Computed values

compound	symmetry	case	functional	result
Y₄AsP₂	P2₁/m, no. 11	neutral vacancy on the P sublattice (V_P), 28-atom cell	r²SCAN+SOC	DOS near E_F (about ±0.4 eV) 0.620 states/eV per atom
RbHg₂F₅	Immm, no. 71	neutral Li interstitial (Liᵢ), 32-atom cell, from the pure elements	r²SCAN+D3(BJ)-ATM	E_form -3.18 eV
Sc₄In₂O (001)	I4/mmm, no. 139	15.1 Å film	WC	work function φ 3.56 eV
V₁₀Ge₇	P3̄1m, no. 162	neutral vanadium-on-Ge antisite (6-fold site), 34-atom cell	DFT-PBEsol	DOS near E_F (about ±0.4 eV) 0.816 states/eV per atom